scalar-relativistic r2SCAN gives a neutral Br atom interacting with a neutral Tc atom in vacuum (lowest state found, referenced to the free atoms) (remark: not checked against measurements) an interaction energy at a separation of 0.3 Å of 9373.4 eV, an interaction energy at a separation of 0.35 Å of 6249.0 eV, an interaction energy at a separation of 0.4 Å of 4375.2 eV, an interaction energy at a separation of 0.45 Å of 3176.9 eV, an interaction energy at a separation of 0.5 Å of 2269.1 eV and an interaction energy at a separation of 0.6 Å of 1218.9 eV.

RPBE//r2SCAN+rVV10 gives the etch step F2(g) → F (on a further Si and a further Si) + F (on a further Si), with the surface's Si-Si parted (the first reaction of F2 near the Si-Si back bond of (*Si)SiF3; once the site has reacted with 2 F2; Ge in place of one of the site's Si neighbours) on Si(100)-(2×1) surface with every surface dimer terminated by one F per atom (1.18 nm^2 surface supercell) (remark: not checked against measurements) a pre-reaction adsorption energy, negative for a bound state of 0.12 eV.